Calculated properties

Calculations on HO in P4_12_12 with HSE06@PBE yield a computed band gap of 6.8 eV. With DFT (r2SCAN), we obtain for TaNbO5 in Pmc21 (+3% biaxial strain in the (010) plane, other dimensions held) a computed band gap of 3.0 eV. Calculations on GeHf2O6 in C222 ((100)-plane biaxial strain: +2%) with PW91 yield a computed band gap of 4.3 eV. With HSEsol, we obtain for Al4Te2SeS in P3m1 a computed band gap of 1.5 eV. With DFT (r2SCAN), we obtain for Mg2ZnO3 in P-6m2 a computed band gap of 2.5 eV. Calculations on W4SeTe7 in P3m1 (uniaxial [1-100] strain of -1%) with HSE06@PBE yield a computed band gap of 1.0 eV. With HSE06@PBE, we obtain for SnWO5 in Pmn2_1 a computed band gap of 2.5 eV. Calculations on CdGeN2 in R3m (at 12 GPa) with DFT (PBEsol) yield a computed band gap of 0.0 eV.